With r²SCAN ΔSCF on HSE06 geometries, we obtain for an N atom (bonded to 3 Ga at 1.99 Å and 2 Al at 2.02 to 2.29 Å; 5.0 Å from the defect's centre; 4.0 Å into the Al0.25Ga0.75N from the interface at the N face (000-1) of GaN) at an N vacancy (charge +3; 0.9 Å into the GaN from the interface at the N face (000-1) of GaN) in a stack of pseudomorphic Al0.25Ga0.75N layer on a GaN(0001) substrate (remark: atoms' shifts narrowly missed their lab check; one small model of the interface; the alloy is an ordered stand-in) a ΔBE (N 1s, same atom, with defect minus without) of 1.28 eV.
With r²SCAN+rVV10//rev-vdW-DF2, we obtain for the reaction Ni(CH2CHCH2)(Cp)* → Ni(cyclo[CCHCHCHCH])(CH2CHCH2)* + H* on Al/Ni-terminated NiAl(110) precovered with 0.6 Ni(Cp) per nm² (1.64 nm² cell) (remark: this method puts whole depositions too far uphill) a reaction energy relative to isolated adsorbed species, without coadsorbate interactions of -1.01 eV.
With r²SCAN, we obtain for cleavage fracture on a (111) plane decorated with Mg_Rh substitutional defects in rhodium (Fm-3m, #225) (4.0 Mg per nm² or 1 per 4 primitive cells of the plane, neutral cell, cut between atomic planes 2.19 Å apart) (remark: this method missed its lab check) a change in relaxed ideal work of fracture per Mg atom (energy at the new surface minus that in the bulk, negative if embrittling) of -0.39 eV and a change in relaxed work of separation ΔW_sep/W_sep,0 relative to the pure crystal of -5.5 %.
Calculations on wurtzite GaN with 16.7% La on the cation sublattice ((0001) film at -2% biaxial strain, one quasi-random Ga40La8N48 cell, uniform polarization reversal through the layered hexagonal structure) with GGA-PBEsol (remark: not checked against measurements) yield a switching barrier E_b of 448.0 meV per formula unit, an energy of the switched state relative to the initial state, with the dopant sites unchanged of 10.6 meV per formula unit and a P_s = ΔP/2 along the c axis of 128.6 μC/cm2.
With ωB97M-V/SMD//B3LYP-D4, we obtain for the wet-etch step in which aqueous H2F3⁻ breaks the Si-O bond of the SiO2 cluster model Si(OH)3-OSi(OH)3 (3 further explicit waters, etchant at 1 mol/L, associative path) (remark: this method missed its lab check) a free energy of the pre-reaction complex with respect to the isolated reactants at 25 °C of -3.8 kJ mol⁻¹, a first transition-state free energy referenced to the reactants at infinite separation (silicon–fluorine bond formation, 25 °C) of 29.8 kJ mol⁻¹, a relative Gibbs energy of the intermediate adduct (25 °C, separated reactants taken as zero) of 17.8 kJ mol⁻¹, a free-energy change from the separated reactants to the second transition state (Si–O bond scission accompanied by hydrogen transfer) at 25 °C of 32.0 kJ mol⁻¹ and a ΔG of the product complex vs. separated reactants (25 °C) of -16.1 kJ mol⁻¹.
With transition-state theory on ωB97M-V//r²SCAN+rVV10, we obtain for the reaction H* + H* → H2(g) (recombinative desorption) at two neighbouring top atoms (In-H and Ga-H) on H-covered GaN(0001) surface (H on three top atoms in four, 1.05 nm² cell) (remark: r2SCAN+rVV10 missed its lab check on barriers; the products lie above the transition state) a lg(k/s⁻¹) at 700 °C of 3.6, a lg(k/s⁻¹) at 900 °C of 5.2 and a lg(k/s⁻¹) at 1100 °C of 6.4.
Calculations on an isolated W adatom on a pseudomorphic Ti monolayer on Ta(110) with RPBE (remark: not checked against measurements; the added element's arrangement is assumed) yield a minimum activation energy for surface diffusion by hopping of 0.443 eV and an E_a (exchange mechanism, adatom with surface atom) of 0.794 eV.
With transition-state theory on optB88-vdW//r²SCAN+rVV10, we obtain for the reaction aniline → NHPh* + H* (by N-H scission, opening one of the surface's Si-O bonds) on (101) surface of α-cristobalite SiO2 at a coverage of 4.9 NH2 nm⁻² (1.63 nm² cell, gas at 10 Pa) (remark: r2SCAN+rVV10 missed its lab check on sticking probabilities; the product can fall back, so it assumes a further step that takes 1 s; the slab has a lower form; the surface is metastable, as it has a lower form; with estimated vibrations) a log10 of the site-normalized net reaction rate in s⁻¹ at 150 °C, with competing channels neglected of -21.8, a log10 of the site-normalized net reaction rate in s⁻¹ at 250 °C, with competing channels neglected of -20.4, a log10 of the site-normalized net reaction rate in s⁻¹ at 350 °C, with competing channels neglected of -19.4 and a log10 of the site-normalized net reaction rate in s⁻¹ at 450 °C, with competing channels neglected of -18.7.
Calculations on the gas-phase dissociation TiCp → Ti + Cp with r²SCAN-D4//ωB97X-D3(BJ) (remark: not checked against measurements; a ground state's spin is unsure) yield a bond dissociation energy D_0 of 4.07 eV.
With RPBE//rev-vdW-DF2, we obtain for the reaction cyclo[CH2CH2CHCHCH]* → CpH* + H* on Si-terminated IrSi(011) (axes b < a < c) an energy barrier for the surface reaction from the adsorbed initial state of 1.28 eV.
Calculations on the reaction SeOCl2(g) → SeOCl(g) + Cl(g) with r²SCAN-D4//ωB97X-D3(BJ) (remark: not checked against measurements) yield a bond dissociation energy D_0 of 2.28 eV.
With transition-state theory on rev-vdW-DF2//r²SCAN+rVV10 (no better than guessing on published processes), we obtain for the initial uptake of bis(ethylcyclopentadienyl)ruthenium after the inhibitor 1-hexyne (100 Pa; a layer with a one-molecule gap in each cell wherever it stays) on bare (100)-oriented TiN relative to amorphous Si3N4 with surface group densities of 4.3 nm⁻² for NH2 and 4.3 nm⁻² for NH (precursor at 10 Pa) (remark: this method missed its lab check on sticking probabilities; first steps on ideal surfaces, not a film's selectivity; one patch of a glass that a learned potential made; the limits are for a further step that takes 1 s or no time; the slab has a lower form; this approach missed its lab check on selectivity; uptake on Si3N4 is rough; uptake on TiN(100) may be too low) a log₁₀ of uptake rate on TiN(100) over Si3N4 (lower limit, 150 °C) of 14.8, a log₁₀ of uptake rate on TiN(100) over Si3N4 (lower limit, 350 °C) of 10.2, an upper limit of the common logarithm of the ratio of the uptake rate on the (100) surface of TiN to that on Si3N4 at 150 °C of 18.7 and an upper limit of the common logarithm of the ratio of the uptake rate on the (100) surface of TiN to that on Si3N4 at 350 °C of 12.9.
Calculations on an O atom (bonded to 1 Ga and 2 Zn; 2.95 Å from the defect) at interstitial H (charge -1; as H on metal; nearest metals Ga at 1.6 Å, Zn at 1.8 Å, Zn at 2.8 Å, Ga at 2.9 Å and Ga at 2.9 Å) in non-crystalline Ga-Zn oxide of metal composition Ga:Zn = 1:2 with HSE06 on r²SCAN geometries (remark: such values missed their lab check; a learned potential made the glass; usually not the lowest form at this charge; the sign means little, as η is near 1) yield a NQCC C_Q for ¹⁷O of 4.42 MHz.
With CCSD(T)//ωB97X-D3(BJ), we obtain for the gas-phase dissociative electron attachment e⁻ + AlMe2(SiH3) → AlMe(SiH3) + CH3⁻ (remark: not checked against measurements) a thermodynamic threshold energy at 0 K of 3.40 eV.
With r²SCAN+rVV10, we obtain for the reaction Mo(CO)5* + H2 → Mo(CO)5(H2) (which leaves the surface) on β-Si3N4(0001) with 6.0 OH and 6.0 NH per nm², carrying the product of Mo(CO)6 → Mo(CO)5* + CO (1.50 nm² cell) (remark: the saddle may be that of another motion; the slab has a lower form) a d_TS(Mo–H) of the bond formed in the reaction of 3.15 Å, a Mo–O separation at the saddle point for the bond that breaks of 3.47 Å, a minimum possible magnitude of the transition state's imaginary frequency of 124 cm^-1 and a zero-point correction to the TS energy referenced to the separated reactants of 0.05 eV.
Calculations on a Sn dopant on a Ge site in zincblende Ge0.5Si0.5 (ordered model, neutral) with HSE06 yield a direction-independent on-site spring constant k of tin of 12.8 eV/Å².
Calculations on the reaction SiHCl3(g) → SiHCl2* + Cl* (dissociative adsorption) at two top atoms that surface each other across a trough (bare Si and bare Si) on hydrogen-passivated silicon (110) surface outside the reaction site (1.25 nm² cell) with r²SCAN+rVV10 yield a zero-point correction to E_a from the adsorbed state of -0.01 eV, a zero-point vibrational energy (ZPVE) correction to the TS energy, relative to the separated reactants of -0.01 eV, a ΔE_ZPE of adsorption, prior to reaction of 0.00 eV and a zero-point vibrational energy (ZPVE) correction to the reaction energy of the product relative to the separated reactants of 0.03 eV.
Calculations on a single gas-phase pair of neutral S and Tl atoms (lowest electronic state found, spin-unrestricted) with scalar-relativistic r²SCAN yield a ⟨S²⟩ at 1.3 Å of 0.76, a ⟨S²⟩ at 1.4 Å of 0.76, a ⟨S²⟩ at 1.5 Å of 0.76, a ⟨S²⟩ at 1.6 Å of 0.76, a ⟨S²⟩ at 1.8 Å of 0.76 and a ⟨S²⟩ at 2 Å of 0.76.
With ωB97M-V//ωB97X-D3(BJ), we obtain for the gas-phase silylation YCl3 + Si2H6 → Y(SiH3)Cl2 + SiH3Cl (remark: not checked against measurements) an enthalpy change of the reaction at 298 K of 137.2 kJ mol⁻¹, a Gibbs free energy of reaction at 100 °C and 1 bar of 127.9 kJ mol⁻¹, a Gibbs free energy of reaction at 200 °C and 1 bar of 125.9 kJ mol⁻¹, a Gibbs free energy of reaction at 300 °C and 1 bar of 123.9 kJ mol⁻¹ and a Gibbs free energy of reaction at 400 °C and 1 bar of 122.1 kJ mol⁻¹.
Calculations on an M-phase (P21/c) Hf0.5Zr0.5O2 (100) film with 6 layers of metal ions and vacuum on both sides (Hf and Zr in alternate planes, with 1 × (O added as a peroxide) on each face per 27 Å² cell) with r²SCAN+rVV10 (remark: not checked against measurements) yield a surface stress component parallel to the 5.21 Å lattice vector (positive = tensile) of 0.51 N/m, a surface stress f_⊥ (perpendicular to the 5.21 Å cell edge, positive for tension) of -1.31 N/m and a magnitude of the surface shear stress along the 5.21 Å cell edge of 0.08 N/m.
Calculations on initially bare TiN(100), after adsorbing 2.8 F per nm² (0.71 nm² cell) with rev-vdW-DF2//r²SCAN+rVV10 yield a work function of 4.72 eV and a modification-induced work function change, ΔΦ of 1.53 eV.
With HSE06, we obtain for near-interface C_Si in SiO2/4H-SiC (polar faces) (5.8 Å into the 4H-SiC from interface 1, the Si face, (0001), of 4H-SiC against SiO2, at a site bonded to 4 C) (remark: one site in one model) a net magnetic moment (spin only) in charge state 0 of 0.00 μ_B, a shortest bond length of the C atom, to C, charge state 0 of 1.615 Å and an IAO partial charge on C (charge state 0) of 0.09 e.
With transition-state theory on RPBE//r²SCAN+rVV10, we obtain for the reaction H2(g) → H* + H* (dissociative adsorption; H goes to the Al adatom and H to the N rest atom) at an adatom and the nearest rest atom (bare Al and bare N) on Al-adatom-stabilized clean AlN(000-1)-(2×2) surface (1.00 nm² cell) (remark: r2SCAN+rVV10 missed its lab check on barriers) a log10 of the gas-surface reaction rate in s⁻¹ per free site at a reactant gas pressure of 1 Torr and 1100 °C of 2.3, a log10 of the gas-surface reaction rate in s⁻¹ per free site at a reactant gas pressure of 1 Torr and 1350 °C of 2.6 and a log10 of the gas-surface reaction rate in s⁻¹ per free site at a reactant gas pressure of 1 Torr and 1600 °C of 2.8.
With rev-vdW-DF2, we obtain for cyclo[CH(SiH)CHCHCHCH]* → cyclo[CH(Si)CHCHCHCH]* + H* on the Si-terminated (10-12) surface of NbSi2 a TS Si···H distance (bond cleavage) of 1.97 Å, a ν_imag of the transition state (magnitude, slab frozen) of 358 cm^-1, a transition-state net Bader charge of the adsorbate of -1.29 e and a change in forward activation energy on including zero-point energy of -0.04 eV.